{"formula": "tetragonal Sr2RuO2S2", "sg": "#139", "xc": "PBEsol", "density of electronic states g(E) within roughly 0.2 eV on either side of the Fermi level [states/eV per atom]": 0.538, "spin polarization near the Fermi level [%]": -26.12, "highest spin moment of any atom [μB]": 1.131}
{"formula": "rhombohedral LiAgF2", "sg": "#166", "xc": "MACE-MPA-0 (machine-learned potential)", "volume per atom [Å3/atom]": 12.7}
{"formula": "orthorhombic ordered Sn0.5Ge0.5O2", "sg": "#65", "case": "-3% axial strain in the [001] direction", "xc": "HSEsol", "computed E_g^dir [eV]": 2.983}
{"formula": "rhombohedral lead fluorosilicate", "sg": "#148", "case": "-1% isotropic strain within the (10-10) plane", "xc": "PBEsol", "volume per atom [Å3/atom]": 13.1}
{"formula": "hexagonal WRuP2Cl2", "sg": "#187", "xc": "rev-vdW-DF2", "E_f [eV atom⁻¹]": -0.13}
{"formula": "tetragonal magnesium peroxide", "sg": "#136", "xc": "RPBE", "volume per atom [Å3/atom]": 12.2}
{"formula": "ordered Hf0.5Zr0.5Se2", "case": "isolated sheet, +1.5% uniaxial strain along the shortest lattice vector", "xc": "PBEsol", "hole effective mass m_h* harmonically averaged over directions [mₑ]": 0.159, "strain energy [meV atom⁻¹]": 1.775, "uniaxial stress as force per unit width (positive for tension) [N/m]": 1.002}
{"formula": "cubic IrSi2", "sg": "#225", "case": "+2.4% axial strain in the [001] direction", "xc": "PBEsol", "wavenumber of the lowest-lying optical phonon at the Brillouin zone centre (negative if imaginary) [cm^-1]": 266.7}
{"formula": "Ba2ZrTiO6", "sg": "P4mm", "xc": "PBEsol", "volume per atom [Å3/atom]": 13.7}
{"formula": "tetragonal AuPt", "sg": "#123", "xc": "SCAN", "density of electronic states g(E) within roughly 0.2 eV on either side of the Fermi level [states/eV per atom]": 0.710, "average v_F [10⁵ m/s]": 5.618}
{"formula": "trigonal FeCoNi", "sg": "#156", "case": "+0.5% isotropic strain within the (0001) plane", "xc": "MEAM (force field)", "volume per atom [Å3/atom]": 11.4}
{"formula": "GeSSe", "sg": "P2/m", "xc": "optB88-vdW", "density of electronic states g(E) within roughly 0.2 eV on either side of the Fermi level [states/eV per atom]": 0.165, "Voigt–Reuss–Hill shear modulus [GPa]": 19.68, "aggregate Young's modulus Y (VRH) [GPa]": 50.68, "Poisson's ratio (Voigt–Reuss–Hill average)": 0.288}
{"formula": "tetragonal RbZn4As3", "sg": "#123", "case": "+1.6% axial strain in the [110] direction", "xc": "PBEsol", "strain energy [meV atom⁻¹]": 0.560, "σ_uniaxial (tensile > 0) [GPa]": 0.625}
{"formula": "trigonal ordered Ge0.25Si0.75C", "sg": "#156", "case": "in the unit cell of SnSi3C4", "xc": "PET-OMat-S+D3(BJ) (machine-learned potential)", "B_0 [GPa]": 137}
{"formula": "orthorhombic ordered W0.5Mo0.5N", "sg": "#25", "case": "-2% axial strain in the [100] direction", "xc": "r2SCAN", "remark": "doubtful: the average over energy may be far from the value at the Fermi level itself, and can even change the other way", "density of electronic states g(E) within roughly 0.2 eV on either side of the Fermi level [states/eV per atom]": 0.502}
{"formula": "CdZn3S2Te2", "sg": "Cmm2", "xc": "AM05", "hole effective mass m_h* harmonically averaged over directions [mₑ]": 0.233}
{"formula": "rhombohedral Li2Br3", "sg": "#167", "case": "at 6 GPa", "xc": "PBEsol", "computed energy gap [eV]": 0.00}
{"formula": "tetragonal yttrium orthoaluminate", "sg": "#140", "xc": "r2SCAN", "remark": "doubtful", "hole effective mass m_h* harmonically averaged over directions [mₑ]": 1.919}
{"formula": "monoclinic yttrium scandate", "sg": "#10", "case": "(001)-plane biaxial strain: +1%, cell clamped out of plane", "xc": "LDA", "hole effective mass m_h* harmonically averaged over directions [mₑ]": 0.887}
{"formula": "Pb2Bi2Te5", "sg": "P-3m1", "xc": "r2SCAN+rVV10", "volume per atom [Å3/atom]": 35.2}
{"formula": "rhombohedral ordered CdSe0.5Te0.5", "sg": "#160", "xc": "revTPSS", "remark": "doubtful: it includes the strain energy of another functional's geometry", "energy per atom referenced to the Cm structure [meV atom⁻¹]": 2.45}
{"formula": "orthorhombic Pb2SnSe3", "sg": "#47", "xc": "PBEsol", "volume per atom [Å3/atom]": 24.8}
{"formula": "rhombohedral NaLi6Sc", "sg": "#166", "xc": "PBE", "density of electronic states g(E) within roughly 0.2 eV on either side of the Fermi level [states/eV per atom]": 0.818}
{"formula": "orthorhombic FeCoF4", "sg": "#65", "case": "-0.8% axial strain in the [010] direction", "xc": "PBE", "volume per atom [Å3/atom]": 12.2}